## amorphous SiO₂ with 4.1×10¹⁴ OH/cm², reaction O-H* + O-VOCl2* → (O)2VOCl* + HCl (later ligand exchange; following O-H* + VOCl3 → O-VOCl2* + HCl; the grafted V is bonded to one O of the surface), in-plane supercell area 1.45 nm²
transition-state theory on r2SCAN+rVV10 results
remark: this method missed its lab check on barriers; one patch of a glass that a learned potential made
log10 of the rate constant of crossing the barrier in s⁻¹ (from the start of the path, 100 °C): 4.4
log10 of the rate constant of crossing the barrier in s⁻¹ (from the start of the path, 200 °C): 5.9
log10 of the rate constant of crossing the barrier in s⁻¹ (from the start of the path, 300 °C): 6.9
log10 of the rate constant of crossing the barrier in s⁻¹ (from the start of the path, 400 °C): 7.5

## hydroxylated monoclinic HfO2(001), with 7.6 bridging OH per nm², surface O atom (bonded to 2 Hf, and to Ta of the adsorbate; 0.2 Å below the adsorbate-free surface's top heavy atom) beside the adsorbed product of the step O-H* + Ta(NMe2)5 → O-Ta(NMe2)4* + HNMe2, coverage 0.95 per nm²
r2SCAN+rVV10 results
remark: the product may have lower forms
shortest bond length O-Hf: 2.09 Å
longest bond length O-Hf: 2.16 Å
bond length O-Ta (to the adsorbate): 2.07 Å